Calculated properties

r2SCAN+rVV10 with HSE06 band edges run on Sr2MgSb2 (Cmc21), substitutional holmium on the strontium site (Ho_Sr), site at 0 0.03 0, multiplicity 4, Wyckoff letter a (remark: 4f levels left out) finished: (0/+) CTL above the VBM = 1.34 eV, (0/+) CTL below the CBM = 0.02 eV
r2SCAN+rVV10 with HSE06 band edges run on Sb2Te2S (R-3m), Te vacancy (remark: further charges may be stable) finished: (0/2+) CTL above the VBM = 0.29 eV, (0/2+) CTL below the CBM = 0.17 eV